Computed values

HfF4(-111), top Hf atom (originally bonded to 6 F) carrying 1 hfac (the surface has 1 F fewer), 1.78 nm² cell by r2SCAN+rVV10 -> net Bader charge on the Hf atom 2.88 e, total net charge on the ligands (Bader) -0.64 e, displacement of the Hf atom away from the surface 0.05 Å, shortest Hf–surface bond length 2.10 Å, number of remaining Hf–surface bonds 4